Computed values

According to r2SCAN, TiSiAs [P4/nmm] has an ε$_2$^inter(0.5 eV) of 20, an ε$_2$^inter(0.75 eV) of 18, an ε$_2$^inter(1 eV) of 15, an ε$_2$^inter(1.25 eV) of 13, an ε$_2$^inter(1.5 eV) of 14 and an ε$_2$^inter(2 eV) of 16.
According to r2SCAN, CuRh$_3$La$_2$ [R$\bar{3}$m] has an ε$_2$^inter(0.5 eV) of 43, an ε$_2$^inter(0.75 eV) of 45, an ε$_2$^inter(1 eV) of 35, an ε$_2$^inter(1.25 eV) of 37, an ε$_2$^inter(1.5 eV) of 36 and an ε$_2$^inter(2 eV) of 25.
At the r2SCAN level, Au$_2$Th [P6/mmm] shows an ε$_2$^inter(3 eV) of 9.7 and an ε$_2$^inter(5 eV) of 7.0.
According to r2SCAN, LuAsSe [Pnma] has an ε$_2$^inter(0.5 eV) of 27, an ε$_2$^inter(0.75 eV) of 29, an ε$_2$^inter(1 eV) of 20, an ε$_2$^inter(1.25 eV) of 27, an ε$_2$^inter(1.5 eV) of 22 and an ε$_2$^inter(2 eV) of 13.